Computed values

[GGA-PBEsol] Ca4LaYSe6 in C2/m: cell volume per atom = 25.1 Å^3/atom
[PET-MAD-S 1.6 (machine-learned potential)] GaB2P3 in P3m1, (0001) in-plane biaxial strain of -0.8%: cell volume per atom = 14.1 Å^3/atom